First-principles data

## Li2Ta3N5 (C2/m), r2SCAN structure, axes b < c < a
LAK + Boltzmann transport with a constant mean free path results
remark: the same calculation in r2SCAN missed its lab check; so anisotropic that a polycrystal's value can lie far from the mean
ordinary Hall effect (OHE) coefficient averaged over orientations at 295 K (weak field, negative for electrons): -4.91 ×10⁻¹⁰ m³/C

## CH3CH(CH3)O + NH3 → CH3CH(CH3)OH + NH2 reaction with all species adsorbed on N/Ti-terminated TiN(100)
optB88-vdW//rev-vdW-DF2 results
remark: not checked against measurements
ΔE_rxn (species adsorbed separately): 1.01 eV

## θ-Al2O3 (C2/m), N on O's site next to a vacancy of Al, in its lowest form at each charge
HSE06 results
remark: the supercell may bias an open shell's anisotropy; not checked against measurements
CTL (+1/0) referenced to the valence band edge, cell volume changed hydrostatically by -1.5%: 2.465 eV
CTL (+1/0) referenced to the valence band edge, cell volume changed hydrostatically by +1.5%: 2.435 eV
ε(+1/0) − E_VBM at -2% biaxial (001) strain: 2.441 eV
ε(+1/0) − E_VBM at +2% biaxial (001) strain: 2.449 eV
Fermi level above EV at which the stable charge state changes between +1 and 0, at -1% strain under uniaxial stress along [100]: 2.445 eV
Fermi level above EV at which the stable charge state changes between +1 and 0, at +1% strain under uniaxial stress along [100]: 2.453 eV

## the reaction CH3NH2* → CH3* + NH2* on Ni/Si-terminated NiSi(010) (axes b < a < c)
harmonic transition-state theory on RPBE//rev-vdW-DF2 results
log10(k1/s⁻¹), forward step, T = 200 °C: -6.3
log10(k1/s⁻¹), forward step, T = 300 °C: -2.8
log10(k1/s⁻¹), forward step, T = 400 °C: -0.3
log10 of the reverse rate constant in s⁻¹ at 300 °C, per site at unit coverages: -9.9
log10 of the reactive uptake coefficient per gas-surface collision at T = 300 °C: -13.8

## am-InGaZnO4, O atom (bonded to 2 In and 1 Zn; to 3 In and 1 Zn without the defect; 1.89 Å from the defect) at interstitial H (charge +1; as a hydroxyl; nearest metals Zn at 2.5 Å, Zn at 2.5 Å, In at 2.6 Å, In at 2.8 Å and In at 3.1 Å)
r2SCAN results
remark: such values missed their lab check; a learned potential made the glass; includes a lasting rearrangement of the glass
C_Q (e²qQ/h) of ¹⁷O: 4.55 MHz
quadrupole asymmetry parameter η: 0.58

## CO occupying one selenium site in suspended monolayer InSe
rev-vdW-DF2 results
remark: the same atoms are lower as another defect; such values missed their lab check
E(+1/0) - E_VBM: 0.47 eV
E_CBM - E(+1/0): 0.99 eV
(+1/0) charge transition level relative to the vacuum level: -5.68 eV
E(0/-1) - E_VBM: 1.62 eV
E_CBM - E(0/-1): -0.15 eV
(0/-1) charge transition level relative to the vacuum level: -4.54 eV

## O2* → 2 O* step over Ru(0001) with ethylcyclopentadienyl (EtCp) preadsorbed at 1.9 ligands/nm², 1.59 nm² cell
harmonic transition-state theory on RPBE//rev-vdW-DF2 results
remark: an adsorbed state may be short-lived; no saddle, as the path falls straight to the products
log10(k1/s⁻¹), forward step, T = 200 °C: 9.7
log10(k1/s⁻¹), forward step, T = 300 °C: 10.3
log10(k1/s⁻¹), forward step, T = 400 °C: 10.8

## monoclinic HfO2, Co on the Hf site, charge +2, spin 3/2, about C1 symmetry, nucleus: O with 1 Co at 1.93 Å and 3 Hf at 2.22 to 2.67 Å, 1.93 Å from the atom with the most spin
DD-PBE0 on HSE06 geometries results
remark: a lower, rearranged state exists; the ground state is unsure
isotropic ¹⁷O hyperfine constant A_iso: -7.86 MHz
A_dip(¹⁷O) (A∥ = A_iso + 2A_dip): -7.53 MHz
¹⁷O nuclear quadrupole coupling e²Qq/h: -4.55 MHz
N↑ − N↓ in the atom's Voronoi cell: 0.134 electrons

## rutile GeO2 (#136), interstitial C atom, with the pure elements as reservoirs
rev-vdW-DF2 with HSE06 band edges results
remark: a lower state may be missing; an unsure finite-size correction; not checked against measurements
defect formation energy at mid-gap: 3.46 eV
most stable charge state with the Fermi level at midgap: 4 e

## Σ9 (110)/(-7-78)[1-10] asymmetric tilt grain boundary in bcc W
RPBE results
remark: not checked against measurements
work of separation (W_sep): 3.94 J m⁻²

## GaN (#186), Ge on Ga's site at the threading edge (a-type) dislocation, Burgers vector 1/3⟨11-20⟩, line along [0001], glide plane (1-100), core structure: 5/7 ring, one defect per 10.4 Å of line
r2SCAN results
remark: not checked against measurements
charge transition level ε(+1/-1) at the dislocation core, relative to the bulk VBM: 1.52 eV

## lone In atom on free-standing graphene with a N–O alternately co-doped double vacancy (4 rim atoms substituted)
rev-vdW-DF2 on r²SCAN+rVV10 geometries results
remark: not checked against measurements
penetration barrier through the sheet from the landing site: 2.30 eV